DFT results

formula & space group & system & functional & d_min(Au–S), q = +1 [Å] & Au off-site displacement, q = +1 [Å] & d_min(Au–S), q = 0 [Å] & Au off-site displacement, q = 0 [Å] & d_min(Au–S), q = -1 [Å] & Au off-site displacement, q = -1 [Å] \\
\hline
Zn4SeS3 & P-43m & Au on Zn's site, an ordered alloy & hybrid DFT (HSE06) & 2.37 & 0.28 & 2.35 & 0.42 & 2.42 & 0.32 \\